Computed values

According to SevenNet-l3i5 (machine-learned potential), the S_N defect in rock salt HfN (Fm3̄m) (1/27 substitution) has an energy of substitution of 1.87 eV. According to LAK, the Se_N defect (next to 4 Ga) in ordered In₀.₂Ga₀.₈N (I4̄) (1/15 substitution) (remark: doubtful: it includes the strain energy of another functional's geometry) has an energy of substitution of 2.55 eV. According to GGA-PBE, the Ge_Si defect (site 1 of 3) in ordered Hf₀.₂₅Ti₀.₇₅Si₂ (C222) (1/16 substitution) (remark: doubtful: it includes the strain energy of another functional's geometry) has an energy of substitution of 0.37 eV. At the GGA-PBEsol level, the As_Ge defect (site 4 of 4) in Ge₂Si₅ (Imm2) (1/8 substitution) shows an energy of substitution of 0.39 eV.